Formula & Space group & Theory & Remark & E$_{form}$ [eV atom⁻¹] \\
\hline
MgGa2Se4 & I-42m & r2SCAN & - & -0.92 \\
tetragonal Pt$_4$Ag$_6$LiAu & I4/mmm & MACE-MPA-0 (machine-learned potential) & - & -0.07 \\
tetragonal CsCaCl$_3$ (cesium calcium chloride) & P4/mbm & r2SCAN & - & -2.63 \\
tetragonal Ca$_2$HgNSb & P4/mmm & PBEsol & - & -0.67 \\
CdAlGaSe3Te & P1 & r2SCAN+D3(BJ)-ATM & doubtful: it includes the strain energy of another functional's geometry & -0.75 \\
cubic ZrNb & Pm-3m & RPA@r2SCAN & - & 0.14 \\
orthorhombic BaAgAuGa$_2$ & Imm2 & r2SCAN & - & -0.49 \\
K3RbMgAs2 & R3m & SevenNet-0 (machine-learned potential) & - & -0.40 \\
monoclinic Ag$_2$Ga$_2$TeS$_3$ & C2 & AM05 & doubtful: it includes the strain energy of another functional's geometry & -0.38 \\
InPdAu6 & I4/mmm & PBEsol & - & -0.15 \\
RhPdZnAl & P4mm & MS2 & doubtful: it includes the strain energy of another functional's geometry & -0.79 \\
orthorhombic PtNiGeSi & Pmn2$_1$ & r2SCAN & - & -0.47 \\
tetragonal BiTaS$_4$ & I4$_1$/a & HSE06 & - & -0.53 \\
Ga4Al2BSb7 & R3m & r2SCAN & - & -0.08 \\
Sc2InAlN4 & Cmmm & SevenNet-0 (machine-learned potential) & - & -1.18 \\
tetragonal MgAg$_2$SnS$_4$ & P-42m & SevenNet-l3i5 (machine-learned potential) & - & -0.54 \\
CsAgS & P-6m2 & PBEsol & - & -0.67 \\
antiperovskite Sc3AlC & Pm-3m & MS2 & - & -0.64 \\
CdZn3S2Se2 & Amm2 & r2SCAN & - & -0.86 \\
monoclinic In$_2$BiSbSe$_4$Te$_2$ & Cm & r2SCAN+D3(BJ) & - & -0.46 \\
tetragonal TiZr$_4$Zn$_3$ & P4/mmm & r2SCAN-L & doubtful: it relaxed to a cell whose proportions differ from the given one's by over 8% & -0.20 \\
monoclinic ZrVC & C2/m & HSE06 & - & -0.63 \\
ilmenite-type CaPbO3 & R-3 & PBEsol & - & -1.84 \\
RbKAu4P2 & I-4 & r2SCAN & - & -0.44 \\